compound, symmetry, system, theory, remark, result
rhombohedral yttrium oxyfluoride, -, Co substituting for Y (CoY), DFT-r2SCAN, this charge state isn't settled, "net atomic charge of Co from Bader analysis, defect charge state +3 1.73 e"
luzonite Ga3AlAs4, -, "Co substituting for Ga (CoGa), ordered alloy", DFT-r2SCAN, -, "net atomic charge of Co from Bader analysis, defect charge state -1 0.56 e"
GaAlSb2, "P-4m2, tetragonal", "Co substituting for Al (CoAl), ordered alloy", r²SCAN+rVV10, -, "net atomic charge of Co from Bader analysis, defect charge state 0 0.22 e; net atomic charge of Co from Bader analysis, defect charge state -1 0.26 e"